Computed values

Q: What does HISS give for interstitial H in amorphous InGaZnO4 (remark: a learned potential made the glass; leaves out levels buried in the valence band)?
A: The standard deviation over sites of the filled Kohn-Sham level of H (charge -1) is 0.25 eV.